Computed values

- low-density amorphous InGaZnO4 (5.24 g/cm³), O atom (neighbours Zn at 1.96 Å (which has 4 O), Zn at 2.08 Å (4 O), Zn at 2.11 Å (4 O), In at 2.14 Å (5 O)), undefected host, quenched structure no. 4, broadening width 1 eV, energies corrected to reproduce the experimental peak in ZnO: LAK with a full core hole on r2SCAN geometries (remark: not checked against measurements; a learned potential made the glass) peak cross-section of the O K-edge absorption (1st of 2 peaks) 1.11 Mb, peak cross-section of the O K-edge absorption (2nd of 2 peaks) 0.38 Mb